Computed values

TiRu2Al [P4/mmm]; GGA-PBEsol; electronic density of states near the Fermi level (within about 0.2 eV): 0.645 states/eV per atom; ⟨vF⟩: 3.850 10⁵ m/s
cubic SrCaFeSnO6 [F-43m, cubic]; HSE06 (remark: doubtful: it includes the strain energy of another functional's geometry); E_f: -2.1 eV per atom
triclinic C8H10N14O4 [P-1, triclinic], (001) in-plane biaxial strain of +2%; HSE06+D3; computed Eg: 3.2 eV
rhombohedral Ga2Al5P7 [R3m, rhombohedral], uniaxial [11-20] strain of -1%; PBEsol+D3; computed Eg^dir: 2.033 eV